At the r2SCAN meta-GGA level, orthorhombic Cu2PdSi (Pmmn, #59) (spin polarization neglected) shows a formation energy of -0.25 eV/atom.
According to r2SCAN meta-GGA, rhombohedral Ca2FN (R-3m, #166) has a shear modulus of 48 GPa and a Young's modulus of 120 GPa.
According to r2SCAN meta-GGA, hexagonal InMo2N3 (P6_3/mmc, #194) has a density of 8.15 g/cm³, an energy above competing phases of 69 meV/atom, a cohesive energy of 5.06 eV/atom and a states at Fermi level of 0.26 per eV per atom.
According to r²SCAN+U, monoclinic CuNaO2 (C2/m, #12) has a bulk modulus of 73 GPa.